Simulation summary

| crystal | case | method | remark | cross-section at the top of the only O K-edge NEXAFS peak [Mb] |
|---|---|---|---|---|
| a-InGaZnO4 model prepared by cooling at 3 K/ps | O atom (neighbours Ga at 1.83 Å (which has 4 O), Zn at 1.91 Å (5 O), In at 2.14 Å (5 O)), defect-free quenched configuration #1, spectral broadening 1 eV, measured ZnO peak used as the energy calibration standard | LAK with a full core hole on r2SCAN geometries | not checked against measurements; a learned potential made the glass | 1.18 |